| formula | symmetry | case | functional | remark | result |
|---|---|---|---|---|---|
| Ga-Zn-O in the amorphous phase (Ga:Zn at. ratio 1:5) | - | Zn atom (bonded to 3 O; to 4 O without the defect; 1.89 Å from the defect) at an O vacancy (charge +2; the missing O was bonded to 4 Zn; nearest metals Zn at 1.9 Å, Zn at 2.4 Å, Zn at 2.7 Å, Zn at 2.8 Å and Ga at 3.1 Å) | DFT (r2SCAN) | such values missed their lab check; a learned potential made the glass; includes a lasting rearrangement of the glass | quadrupole coupling C_Q of ⁶⁷Zn 50.1 MHz; field-gradient asymmetry η 0.64 |
| WO3 | P2_1/c | Cl-on-O substitution (Cl_O), on the 4e site with 2 W neighbours at a mean 1.97 Å, with the pure elements as reservoirs | hybrid DFT (HSE06) | not checked against measurements | formation energy with Fermi level in mid gap 1.15 eV; most stable charge with Fermi level in mid gap 1 e; formation energy with Fermi level at valence band top (charge +1) -0.41 eV |
| glassy Ga2O3 | - | Ga atom (neighbours O at 1.92, 1.97, 1.97, 1.99 and 2.05 Å; H at 1.72 Å; nearest metal Ga at 2.69 Å; 1.72 Å from the defect) at interstitial H (charge -1; as H on metal; nearest metals Ga at 1.7 Å, Ga at 1.8 Å, Ga at 2.6 Å, Ga at 3.2 Å and Ga at 3.4 Å) | r2SCAN ΔSCF | not checked against measurements; a learned potential made the glass; usually not the lowest form at this charge; without the cell's charged background, about 0.2 eV higher per unit of positive charge | core-level Ga 2p binding-energy shift (relative to its element's mean in the defect-free film) -0.88 eV |
| Re_Ti in a-TiN | - | mean over sites | RPBE on r2SCAN geometries | not checked against measurements; a learned potential made the glass | substitution energy (against bulk Re and bulk Ti) 3.19 eV |
| hydroxylated (101) surface of α-cristobalite SiO2, 4.9 OH nm⁻², all single silanols | - | reaction O-H* + SiMe3Cl + pyridine → O-SiMe3* + pyridine·HCl (first ligand exchange), 1.63 nm² cell | r2SCAN+rVV10 | not checked against measurements | co-adsorption energy of both molecules before reaction (negative if bound) -1.42 eV; reaction energy (from the separated reactants to the separated products) -0.75 eV; reaction energy (from the separated reactants to the separated products, at the best site found) -0.84 eV; reaction energy (from the separated reactants to the adsorbed products, before desorption) -1.75 eV; desorption energy of the gaseous product 0.99 eV |
| glassy In2O3 | - | O atom (bonded to 4 In; 2.74 Å from the defect) at an O vacancy holding two H (charge 0; as two H on metals; the missing O was bonded to 4 In; nearest metals In at 1.8 Å, In at 2.4 Å, In at 2.5 Å, In at 3.1 Å and In at 3.7 Å) | DFT (r2SCAN) | such values missed their lab check; a learned potential made the glass | quadrupole coupling C_Q of ¹⁷O -1.67 MHz; field-gradient asymmetry η 0.56 |
| unsupported 6-cation-layer slab model of the (11-20) surface of α-Al2O3 (corundum, R-3c) | - | indexed on a 4.8 × 4.8 × 13.0 Å cell, with 2 × (O replaced by 2 F) on each face per 36 Å² cell | r2SCAN+rVV10 | not checked against measurements | mean bond length of F bound to 1 cation (at the surface) 1.66 Å; mean Bader charge of F bound to 1 cation (at the surface) -0.85 e; mean bond length of F bound to 2 cations (at the surface) 1.81 Å; mean Bader charge of F bound to 2 cations (at the surface) -0.86 e; mean bond length of F bound to 3 cations (at the surface) 1.97 Å; mean Bader charge of F bound to 3 cations (at the surface) -0.89 e |
| SiMe3(OMe) adsorbed on bare Ge(100), with buckled dimers (p(2×2)) | - | coverage 0.78 per nm², intact | r2SCAN+rVV10 | - | shortest bond from adsorbate O to surface Ge 2.10 Å; largest change in Si-O bond length on adsorption 0.071 Å; largest change in C-O bond length on adsorption 0.036 Å; largest change in Si-C bond length on adsorption -0.015 Å |
| C dangling bond with three Si neighbors and an added F atom near the 4H-SiC(11-20)/SiO2 interface | - | 0.9 Å into the 4H-SiC from interface 1 | hybrid DFT (HSE06) | one site in one model; the site was built around H, so may be tight; a lower structure may be missing; not checked against measurements | binding energy (positive if bound) relative to a free F atom (charge 0 before and after) 3.62 eV; binding energy (positive if bound) relative to a free F atom (Fermi level at the VBM of 4H-SiC) 3.62 eV; binding energy (positive if bound) relative to a free F atom (Fermi level at mid-gap of 4H-SiC) 3.62 eV; binding energy (positive if bound) relative to a free F atom (Fermi level at the CBM of 4H-SiC) 2.37 eV |
| HfZrO4 | Cmmm | Si on O's site, on the 4g site with 1 Hf + 2 Zr neighbours at a mean 2.10 Å | DFT (r2SCAN) | - | distance from the Si atom to its nearest neighbour, O (charge +6) 1.64 Å; displacement of the Si atom from the lattice site (charge +6) 1.85 Å; distance from the Si atom to its nearest neighbour, O (charge +4) 1.71 Å; displacement of the Si atom from the lattice site (charge +4) 1.73 Å; distance from the Si atom to its nearest neighbour, O (charge 0) 1.78 Å; displacement of the Si atom from the lattice site (charge 0) 1.04 Å |
| electron-induced heterolytic cleavage Nb(SiH3)Cl4 → Nb(SiH3)Cl3⁺ + Cl⁻ in the gas phase | - | - | PBE0-D3(BJ)//ωB97X-D3(BJ) | not checked against measurements | thermochemical threshold energy at 0 K 7.47 eV |
| Ta2Si | I4/mcm | Ta vacancy (V_Ta) | RPBE + defect scattering theory | not checked against measurements; spin-orbit coupling would change it | residual resistivity in the dilute limit (averaged over directions) 58.1 μΩ cm per at.% |
| amorphous InGaZnO_x (In/Ga/Zn molar ratio 2/1/1) | - | O atom (bonded to 1 Ga and 2 Zn; 2.42 Å from the defect) at interstitial H (charge -1; as H on metal; nearest metals In at 1.8 Å, Zn at 1.9 Å, Zn at 1.9 Å, Zn at 2.3 Å and Ga at 3.2 Å) | HSE06 on r2SCAN geometries | such values missed their lab check; a learned potential made the glass; usually not the lowest form at this charge | quadrupole coupling C_Q of ¹⁷O 4.64 MHz |
| rutile GeO2 | - | Si-on-Ge substitution (Si_Ge), neutral, 1e20 defects/cm³ | r2SCAN + T-matrix and Boltzmann transport | this method missed its lab check | mean phonon-defect scattering rate (1.5 THz) 0.094 ns⁻¹; mean phonon-defect scattering rate (2 THz) 0.27 ns⁻¹; mean phonon-defect scattering rate (3 THz) 1.2 ns⁻¹; mean phonon-defect scattering rate (4 THz) 4.7 ns⁻¹; mean phonon-defect scattering rate (6 THz) 33 ns⁻¹; mean phonon-defect scattering rate (8 THz) 68 ns⁻¹ |
| previously adsorbate-free (100) face of MgO loaded with 0.7 HCl per square nanometer | - | 1.41 nm² cell | r2SCAN+rVV10 | from a provisional projection | mean Cl-Mg ICOHP (added Cl bonded to 1 Mg) -1.25 eV; mean Cl-Mg bond order ICOBI (added Cl bonded to 1 Mg) 0.16 |
| beta-Si3N4 | P63/m | Sb on N's site, on the N site with 3 Si neighbours at a mean 1.74 Å, net spin 0 μB at charge -2 and 1 μB at charge -3 | HISS | it has rearranged away from the named sites; one charge is never the lowest (negative U); such values missed their lab check | relaxation energy (charge -2, from the geometry of charge -3) 1.32 eV; Huang Rhys factor (charge -2, from the geometry of charge -3) 47; effective phonon energy (charge -2, along the -2/-3 configuration coordinate) 25 meV; relaxation energy (charge -3, from the geometry of charge -2) 0.93 eV; Huang Rhys factor (charge -3, from the geometry of charge -2) 31; effective phonon energy (charge -3, along the -2/-3 configuration coordinate) 25 meV |
| splitting of a free TaOF molecule into neutral TaO and F fragments | - | - | PBE0-D3(BJ)//ωB97X-D3(BJ) | not checked against measurements | bond dissociation energy at 0 K 5.94 eV |
| clean Ru(0001) surface | - | Cl atom (bonded to 3 Ru of the surface) of reacted SiMeCl3 (split into CH3Cl2Si (on Ru) and Cl (on Ru)), coverage 0.99 per nm² | r2SCAN on r2SCAN+rVV10 geometries | other products may be lower | Bader charge of Cl (ground state) -0.49 e; Bader charge of Cl (with the core hole, counting its charge) -0.04 e; adsorbate's gain of Bader electrons with the core hole (which overstates the charge transfer) 0.61 |
| clean Mo(110) surface | - | S atom (bonded to H and C, and to 2 Mo of the surface) of intact adsorbed PhSH, coverage 0.89 per nm² | PBEsol ΔSCF on r2SCAN+rVV10 geometries | not checked against measurements; at best metastable, as a reacted form is lower | core-level S 2p3/2 binding-energy shift (relative to S bonded to H and C in gaseous PhSH, after adding the adsorbate-free surface's work function) -0.57 eV |
| freestanding (001)-oriented antipolar Pbca ZrO2 thin film with a thickness of 6 cation layers | - | indexed on a 10.1 × 5.3 × 5.1 Å cell, with 5 H2O taken up on each face per 53 Å² cell | r2SCAN+rVV10 | not checked against measurements; some molecules are loosely bound and turn easily; sensitive to the arrangement of H | mean bond length of O bound to 3 cations (at the face with the higher vacuum level) 2.11 Å; mean Bader charge of O bound to 3 cations (at the face with the higher vacuum level) -1.33 e; mean bond length of OH bound to 1 cation (at the face with the higher vacuum level) 2.12 Å; mean Bader charge of OH bound to 1 cation (at the face with the higher vacuum level) -0.69 e; mean bond length of OH bound to 2 cations (at the face with the higher vacuum level) 2.17 Å; mean Bader charge of OH bound to 2 cations (at the face with the higher vacuum level) -0.68 e |
| gas-phase reaction Rh(Me-amd)(C2H4)2 → Rh(C2H4)2 + Me-amd | - | Me-amd: N,N'-dimethylacetamidinato | a collision-limit estimate on ωB97M-V//PBE0-D3(BJ) | not checked against measurements; unsure, as CCSD(T) disagrees | log10 of an upper bound on the high-pressure rate constant in s⁻¹ (200 °C) -14.0; log10 of an upper bound on the high-pressure rate constant in s⁻¹ (300 °C) -8.1; log10 of an upper bound on the high-pressure rate constant in s⁻¹ (400 °C) -3.9 |
| rhombohedral Bi2Te3 | - | B-on-Te substitution (B_Te), on the 6c site with 3 Bi + 2 Te neighbours at a mean 3.36 Å | DD-RSH-CAM | - | distance from the B atom to its nearest neighbour, Te (charge +3) 2.28 Å; displacement of the B atom from the lattice site (charge +3) 2.75 Å; distance from the B atom to its nearest neighbour, Te (charge -1) 2.30 Å; displacement of the B atom from the lattice site (charge -1) 2.69 Å; distance from the B atom to its nearest neighbour, Bi (charge -2) 2.38 Å; displacement of the B atom from the lattice site (charge -2) 0.68 Å |
| gas-phase reaction Si(iPr)(NMe2)3 → SiH(NMe2)3 + propene | - | - | ωB97M-V//PBE0-D3(BJ) | not checked against measurements | reaction enthalpy at 298 K 116.3 kJ/mol; Gibbs energy of reaction at 298 K and 1 bar 60 kJ/mol; Gibbs energy of reaction at 500 K and 1 bar 22 kJ/mol; Gibbs energy of reaction at 700 K and 1 bar -16 kJ/mol |
| SiO adsorbed on Si-terminated TaSi2(10-12) | - | - | RPBE//rev-vdW-DF2 | the same calculation in rev-vdW-DF2 missed its lab check on binding energies | harmonic free energy of adsorption at 10 Pa (200 °C) -0.81 eV; harmonic free energy of adsorption at 10 Pa (300 °C) -0.56 eV; harmonic free energy of adsorption at 10 Pa (400 °C) -0.31 eV |
| monoclinic HfO2 | P21/c | Cr on Hf's site, net spin 2 μB at charge +2 and 1 μB at charge +1 | DD-r2SCAN | the same atoms are lower as another defect; the host also self-traps holes; from an extrapolated curve; such barriers missed their lab check, and real ones can be far lower | classical capture barrier from the configuration-coordinate curves (hole capture at charge +1) 0.03 eV; Marcus capture barrier (hole capture at charge +1) 0.02 eV |
| zinc-blende GeSi | - | B-on-Si substitution (B_Si) | r2SCAN with HSE06 band edges | this method missed its lab check | highest stable charge 0.00 e; lowest stable charge -1 e |
| bare RuAl(110) | - | C atom (in C4H10AlO; bonded to 3 H and Al) of reacted AlMe2(OiPr) (split into C4H10AlO (on Al and Ru) and CH3 (on Ru)), coverage 1.00 per nm² | RPBE ΔSCF on r2SCAN+rVV10 geometries | not checked against measurements; other products may be lower; the hole is probably overscreened in this small cell | core-level C 1s binding-energy shift (relative to C bonded to 3 H and Al in gaseous AlMe2(OiPr), after adding the adsorbate-free surface's work function) -1.35 eV |
| pre-abstraction complex for AlH(CH3)2 + CH3 → AlH(CH2)(CH3) + CH4 (gas phase) | - | doublet | ωB97M-V//ωB97X-D3(BJ) | not checked against measurements | enthalpy at 298 K relative to the separated reactants -25.0 kJ/mol |
| anation of aqueous [SnF4(H2O)2] by F⁻ to give [SnF5(H2O)]⁻ and H2O | - | - | DLPNO-CCSD(T)/CBS//B3LYP-D4 plus ωB97M-V/SMD solvation with no outer waters | the same calculation in ωB97M-V/SMD missed its lab check; the method's mean absolute error on like measurements is 9.5 log units | log10 of the binding constant at 25 °C 22.3 |
| Ta2O5 with an amorphous structure | - | one He atom, at one cell's lowest site, centred 2.55 Å from the nearest atom of the undisturbed glass, closest contact He to O 2.59 Å | rev-vdW-DF2 on r2SCAN+rVV10 geometries | not checked against measurements; a learned potential made the glass | solution energy (from the free gas, negative if bound) 0.02 eV |
| Si40O40N18C10H14 model of amorphous SiOCN with 11 at.% hydrogen | - | reaction Si-O + H2 → Si-H + H-O of one molecule with one Si-O bond, at one 1.63 Å bond picked as typical, with the attacked Si bonded to 2 O, 1 N and 1 C, and the leaving O to 2 Si at an angle of 126° to the bond | r2SCAN+rVV10 | not checked against measurements; the glass is a bond-switching model | energy of the molecule beside the bond before it reacts (relative to the free gas and the empty glass) -0.13 eV |
| the aqueous cleavage of the Si-O bond of Si(OH)2F-OSi(OH)3 (a cluster model of SiO2) by H2F3⁻ | - | 3 further explicit waters, etchant at 1 mol/L, associative path | LC-ωPBE-D3(BJ)/SMD//B3LYP-D4 | this method missed its lab check | Gibbs energy of the reactant complex relative to the separated reactants (25 °C) 5.9 kJ/mol; Gibbs energy of the first transition state relative to the separated reactants (Si-F forms and 2 H transfers, 25 °C) 26.3 kJ/mol; Gibbs energy of the first intermediate relative to the separated reactants (adduct, 25 °C) 6.7 kJ/mol; Gibbs energy of the second transition state relative to the separated reactants (H transfer, 25 °C) 28.0 kJ/mol; Gibbs energy of the second intermediate relative to the separated reactants (adduct, 25 °C) 27.1 kJ/mol; Gibbs energy of the third transition state relative to the separated reactants (Si-O breaks, 25 °C) 33.7 kJ/mol |